orthorhombic WIr₃ (space group Pmmn, #59), (100)-oriented surface, slab thickness = 8.7 Å | PET-OMAD-S (machine-learned potential) | surface energy per unit area 2.74 J/m2
orthorhombic Sc₂In₂GaN₅ (space group Immm, #71), (010)-oriented surface, slab thickness = 4.6 Å | GGA-PBEsol | surface energy per unit area 0.94 J/m2
orthorhombic Co₃NiSiGe (space group Pmn2₁, #31), (100)-oriented surface, slab thickness = 5.5 Å | HSE (remark: doubtful: it includes the strain energy of another functional's geometry) | surface energy per unit area 1.42 J/m2
In2GaAs2Sb (space group I-4m2), (100) surface, 8.6 Å film | GGA-PBEsol | surface energy per unit area 0.49 J/m2